Calculated properties

| crystal | case | theory | remark | O 1s XPS binding energy shift (initial-state approximation) referenced to the mean of all O sites in the defect-free film [eV] | initial-state oxygen 1s core-electron binding energy minus that of the same atom without the defect [eV] |
|---|---|---|---|---|---|
| amorphous InGaZnO4 of low density (4.75 g/cm³) | O atom (bonded to 2 In and 1 Ga; 2.75 Å from the defect) at interstitial H (charge -1; as H on metal; nearest metals Ga at 1.7 Å, Zn at 1.7 Å, Zn at 3.4 Å, In at 3.6 Å and Zn at 3.6 Å) | r2SCAN | not checked against measurements; a learned potential made the glass; usually not the lowest form at this charge; without the cell's charged background, about 0.2 eV higher per unit of positive charge; with the core hole its sign may differ | -0.81 | -0.51 |